formula, symmetry, case, method, remark, result
Hf2TiCu4Si4 (hafnium titanium copper silicide), "C2/m, No. 12", "neutral antisite Ti on the Cu sublattice, relative to the pure elements, supercell of 33 atoms", PBEsol, -, defect formation energy 0.65 eV
Sr2ScO3Cl, P4/nmm, "(100) surface, 4.1 Å film", HSE06, -, computed min. direct gap 4.741 eV
AlB2P2As, "I-4m2, No. 119", "(100) slab, 3.4-Å-thick slab", HSE06, -, computed min. direct gap 2.271 eV
intermetallic Nb4W5, "I4/mmm, No. 139", -, HISS, -, density of states N(E) averaged over approximately EF ± 0.2 eV 0.536 states/eV per atom
intermetallic Sc4Rh3Cu, "P4/mmm, No. 123", "neutral antisite Cu on the Sc sublattice (14-fold site), supercell size: 32 atoms", PBEsol, -, density of states N(E) averaged over approximately EF ± 0.4 eV 0.501 states/eV per atom
CdK2SbH, "P2_1/m, No. 11", -, LDA, -, computed bandgap 0.95 eV
Y5AuTe4 (yttrium gold telluride), "I4/m, No. 87", "(001) slab, 6.1-Å-thick slab", rMS-RPBEl, doubtful: it includes the strain energy of another functional's geometry, specific surface energy 0.41 J/m^2
zircon-type CrEuO4, -, "(100) slab, 7.3-Å-thick slab", SOGGA, -, maximum local spin moment 6.348 Bohr magnetons
OsGe (osmium germanide), "P2_13, No. 198", -, TPSS, -, effective mass of electrons 4.14 m_e
Sr2CaAg2Al7, C2/m, -, r2SCAN+D4, -, density of states N(E) averaged over approximately EF ± 0.4 eV 0.380 states/eV per atom
Zr5P2Se4, "C2/m, No. 12", "Pb dopant on a Zr site (site 1 of 3), 1-in-15 replacement", r2SCAN+D3(BJ), -, density of states N(E) averaged over approximately EF ± 0.4 eV 0.418 states/eV per atom
Ba2As (barium arsenide), "Pnma, No. 62", "neutral Ba monovacancy (10-fold site), supercell size: 24 atoms", r²SCAN, -, average nearest-neighbor outward relaxation at the defect site -0.141 angstrom; largest atomic shift in the host crystal 0.690 angstrom
In3Ga2AlAs6 (indium gallium aluminum arsenide), "P2, No. 3", "Pb dopant on an In site (site 2 of 2), 1-in-6 replacement", PBEsol, -, computed HOMO-LUMO gap 0.000 eV
ScInGa2O6 (scandium indium gallium oxide), "Cm, No. 8", "S dopant on an O site (next to 3 Ga), 1-in-18 replacement", HSE06, -, substitutional energy 1.67 eV
Nb2Pt3S6Se4, P3m1, -, vdW-DF3-opt2, -, density of states N(E) averaged over approximately EF ± 0.4 eV 0.318 states/eV per atom
Ca6Zn5Ga, Cmmm, "(010) surface, 15.3 Å film", r²SCAN, -, E_vac − EF 3.07 eV
ordered MoTe0.25Se0.5S1.25, -, 2D sheet, PBEsol, doubtful, ionization potential (IP) 5.41 eV
intermetallic NbCrNi14, "P4/mmm, No. 123", "Ag dopant on a Ni site (site 1 of 5), 1-in-28 replacement", LDA, -, density of states N(E) averaged over approximately EF ± 0.4 eV 1.482 states/eV per atom; spin polarisation in the vicinity of the Fermi level -13.17 %; total spin magnetic moment of the cell 4.057 Bohr magnetons; maximum local spin moment 0.382 Bohr magnetons
ScPdNi2, P4/mmm, "Au substituting for Pd, 1 in 8", r²SCAN, "doubtful: the average over energy may be far from the value at the Fermi level itself, and can even change the other way", spin polarisation in the vicinity of the Fermi level -55.20 %
Ca4Ag16Bi3Sb (calcium silver bismuth antimonide), "P-43m, No. 215", -, HSE06, -, formation energy per atom -0.26 eV atom⁻¹
Al2SSe2, "Imm2, No. 44", -, SCAN, doubtful: it includes the strain energy of another functional's geometry, formation energy per atom -1.07 eV atom⁻¹
Ag2WSe4, -, "Nb substituting for W in a sheet, 1 in 4", r²SCAN, -, E_vac − EF 5.73 eV
intermetallic TaAg2Pt2, "Cm, No. 8", -, SevenNet-0 (machine-learned potential), -, compression modulus 190 GPa
Hf2Ta2V3C7, R-3m, "Zr substituting for Ta, 16.7% Zr", r²SCAN, -, density of states N(E) averaged over approximately EF ± 0.4 eV 0.391 states/eV per atom
intermetallic Eu2PtCuAl4, "Pm, No. 6", -, HSE06, -, total magnetic moment per atom 1.84 μB/atom
intermetallic ThZn4, "I4/mmm, No. 139", "(100) slab, 4.2-Å-thick slab", optPBE-vdW, -, E_vac − EF 4.27 eV
M-type TaGdO4, "C2/c, No. 15", -, HSE06, -, computed bandgap 5.66 eV
PtPdSn4, P4/mmm, "neutral Sn vacancy, 24-atom cell, from the pure elements", rev-vdW-DF2, doubtful: it includes the strain energy of another functional's geometry, defect formation energy 0.57 eV
intermetallic RuRh8, "I4/mmm, No. 139", "(100) slab, 4.0-Å-thick slab", r²SCAN, -, specific surface energy 2.57 J/m^2
SrAg3Ga, I4mm, "neutral Ga interstitial, 25-atom cell", LDA, -, density of states N(E) averaged over approximately EF ± 0.4 eV 0.409 states/eV per atom
intermetallic RuIr, "P-3m1, No. 164", -, r²SCAN, -, formation energy per atom -0.02 eV atom⁻¹
ordered W0.75Mo0.25, "Fm-3m, No. 225", "Re dopant on a W site (next to 8 W), 1-in-24 replacement", r²SCAN, -, lattice parameter a 6.324 angstrom; average distance from the dopant site to its 8 nearest neighbors 2.733 angstrom; relative change in volume per atom -0.258 %